| Crystal | Space group | Case | Theory | Result |
|---|---|---|---|---|
| tetragonal calcium magnesium tungstate | I4/m, No. 87 | - | r2SCAN | density 5.51 g/cm³; cohesive energy 6.07 eV/atom |
| tetragonal Sr2ScRuO6 | I4/m, No. 87 | - | r2SCAN | density 5.47 g/cm³; energy above competing phases -69 meV/atom; cohesive energy 5.87 eV/atom |
| Nb2Co3Ni | P63/mmc | no spin | r2SCAN | density 9.36 g/cm³; cohesive energy 5.30 eV/atom; states at Fermi level 1.273 per eV per atom |
| tetragonal lutetium oxyhydride | P4_2/mmc, No. 131 | - | r²SCAN+rVV10 | density 9.41 g/cm³; energy above competing phases 15 meV/atom; cohesive energy 5.76 eV/atom |
| orthorhombic K2NiP2 | Cmcm, No. 63 | - | PBE | density 2.63 g/cm³; cohesive energy 3.18 eV/atom |
| orthorhombic Ti4FeB6 | Cmmm, No. 65 | - | r2SCAN | density 5.01 g/cm³; energy above competing phases 11 meV/atom; cohesive energy 6.45 eV/atom; states at Fermi level 0.25 per eV per atom |
| cubic Li3Rh3In2 | Pn-3m, No. 224 | - | r2SCAN | density 7.80 g/cm³; energy above competing phases -41 meV/atom; cohesive energy 3.65 eV/atom; states at Fermi level 0.26 per eV per atom |
| tetragonal VTcBr6 | P4_2/m, No. 84 | - | r²SCAN+U+rVV10 | density 4.37 g/cm³; energy above competing phases -4 meV/atom |
| tetragonal UMn4P2 | P4_2/mnm, No. 136 | - | r2SCAN | density 8.19 g/cm³; energy above competing phases -20 meV/atom; cohesive energy 4.24 eV/atom; states at Fermi level 0.70 per eV per atom |
| hexagonal V5CoB12 | P6/mmm, No. 191 | - | r2SCAN | density 5.34 g/cm³; energy above competing phases 39 meV/atom; cohesive energy 6.33 eV/atom; states at Fermi level 0.33 per eV per atom |
| NaH2F3 | P-1 | - | r²SCAN+rVV10 | density 2.29 g/cm³; cohesive energy 3.58 eV/atom |
| tetragonal GdZr4N5 | P4/nmm, No. 129 | - | r2SCAN | density 7.77 g/cm³; cohesive energy 6.95 eV/atom; states at Fermi level 0.29 per eV per atom |